1. C₆Ta₃Ti₂W [P-1, triclinic], V_C⁰ defect (next to 3 Ta and 3 Ti), 24-atom supercell, referenced to the pure elements: N12 (remark: doubtful: it includes the strain energy of another functional's geometry) defect formation energy 0.55 eV
2. BiCd₂O₆Y [R3, rhombohedral], V_Cd⁰ defect (site 2 of 2), 30-atom supercell, referenced to the pure elements: HSE06 (remark: doubtful: it includes the strain energy of another functional's geometry) defect formation energy 6.03 eV
3. Br₇Mn₂Rb₃ [I4/mmm, tetragonal], V_Rb⁰ defect (12-fold site), 24-atom supercell, referenced to the pure elements: r2SCAN+rVV10 (remark: not the ground state) defect formation energy 4.43 eV
4. HfNi₂Si₂Ti [R3m, rhombohedral], V_Ni⁰ defect (next to 3 Hf, 4 Si and 1 Ti), 24-atom supercell, referenced to the pure elements: HSE06 (remark: doubtful: it includes the strain energy of another functional's geometry) defect formation energy 1.94 eV
5. CrO₅P [Cc, monoclinic], V_O⁰ defect (site 2 of 5), 28-atom supercell, referenced to the pure elements: r2SCAN+rVV10 (remark: doubtful: it includes the strain energy of another functional's geometry) defect formation energy 2.89 eV
6. Cr₂TaW [P4/mmm, tetragonal], V_Cr⁰ defect, 32-atom supercell, referenced to the pure elements: r2SCAN+rVV10 defect formation energy 2.75 eV
7. HfPTe [C2/m, monoclinic], V_Hf⁰ defect, 30-atom supercell, referenced to the pure elements: r2SCAN defect formation energy 4.92 eV
8. Ga₂In₂P₃Sb [P1, triclinic], In_P⁰ defect (next to 1 Ga and 3 In), 32-atom supercell, referenced to the pure elements: r2SCAN+D3(BJ) defect formation energy 2.56 eV